α-cristobalite SiO2(101) with 4.9 single silanols per nm², C atom (in C4H11OSi; bonded to 3 H and C) of the adsorbed product of the step O-H* + SiMe3(OEt) → O-SiMe2(OEt)* + CH4, coverage 0.61 per nm² | HSE06 ΔSCF on r2SCAN+rVV10 geometries (remark: not checked against measurements; the product may have lower forms) | core-level C 1s binding-energy shift (relative to C bonded to 3 H and C in gaseous SiMe3(OEt)): 0.22 eV
H-terminated Si(100)-(2×1) (one H per dimer atom), C atom (in C10H10Ni; bonded to H and 2 C, and to Si of the surface; one of 2 alike) of reacted NiCp2 (inserted into a surface Si-Si bond), θ = 0.85 nm⁻² | HSE06 ΔSCF on r2SCAN+rVV10 geometries (remark: not checked against measurements; other products may be lower) | XPS chemical shift of C 1s vs. C bonded to 4 H in CH4(g): -1.86 eV
half-monolayer (2×1) phase of O in triply coordinated sites on Mo(110), C atom (bonded to O and Ru) of intact adsorbed tricarbonyl(2,3-dimethylbutadiene)ruthenium, θ = 0.89 nm⁻² | r2SCAN ΔSCF on r2SCAN+rVV10 geometries (remark: not checked against measurements; at best metastable, as a reacted form is lower) | C 1s core-level shift (work function of the adsorbate-free surface added) with respect to C bound to O and Ru in gaseous Ru(dmbd)(CO)3: -1.37 eV | initial-state part of the C 1s shift (relative to C bonded to O and Ru in gaseous Ru(dmbd)(CO)3, after adding the adsorbate-free surface's work function): 0.94 eV | final-state (screening) part of the C 1s shift (relative to C bonded to O and Ru in gaseous Ru(dmbd)(CO)3, after adding the adsorbate-free surface's work function): -2.31 eV
pristine copper (111) substrate, C atom (in C5H5; bonded to H and 2 C, and to Cu of the surface; one of 4 alike) of the adsorbed product of the step RuCp2 → Ru(C5H5)* + C5H5*, θ = 1.14 nm⁻² | RPBE ΔSCF on r2SCAN+rVV10 geometries (remark: not checked against measurements; the product may have lower forms) | C 1s core-level shift relative to C bonded to H, 2 C and Ru in gas-phase RuCp2 (adsorbate-free surface's work function added): -1.28 eV